Calculated properties

B2AsN (space group P-4m2), +1.5% biaxial strain in the (001) plane, other dimensions held / hybrid DFT (HSE06) (remark: without LO-TO splitting) / highest optical phonon frequency at Γ 866 1/cm
Xe (space group P6$_3$/mmc, #194), pressure: 3 GPa / r2SCAN+D3(BJ) (remark: without LO-TO splitting) / highest optical phonon frequency at Γ 89 1/cm
LiCu$_2$Si (space group Fm$\bar{3}$m, #225) / AM05 (remark: without LO-TO splitting) / highest optical phonon frequency at Γ 453 1/cm
Au$_2$Ga (space group P6$_3$/mmc, #194) / DFT (LDA) (remark: without LO-TO splitting) / highest optical phonon frequency at Γ 183 1/cm
NaLiAu$_2$Pb$_2$Te$_4$ (space group P2, #3), under uniaxial strain of -3% in the [100] direction / PET-OMat-S (machine-learned potential) (remark: without LO-TO splitting) / highest optical phonon frequency at Γ 197 1/cm
BaZnH$_2$O$_2$At$_2$ (space group Cm, #8) / DFT (r2SCAN) (remark: without LO-TO splitting) / highest optical phonon frequency at Γ 3743 1/cm
Cd$_2$Be$_4$S$_5$Se (space group R3m, #160) / hybrid DFT (HSE06) (remark: without LO-TO splitting) / highest optical phonon frequency at Γ 653 1/cm
Sc$_7$GaN$_8$ (space group P4/mmm, #123) / PET-OMAD-S (machine-learned potential) (remark: without LO-TO splitting) / highest optical phonon frequency at Γ 701 1/cm
HfAg2 (space group P4/nmm) / DFT (LDA) (remark: without LO-TO splitting) / highest optical phonon frequency at Γ 190 1/cm
Mo$_2$SSe$_2$Te (space group R3m, #160) / r2SCAN+D3(BJ) (remark: without LO-TO splitting) / highest optical phonon frequency at Γ 431 1/cm
Sr$_2$GeSiN$_4$ (space group I$\bar{4}$, #82) / DFT (r2SCAN) (remark: without LO-TO splitting) / highest optical phonon frequency at Γ 861 1/cm
Nb$_3$VS$_{10}$ (space group Pm, #6) / rVV10 (remark: without LO-TO splitting) / highest optical phonon frequency at Γ 510 1/cm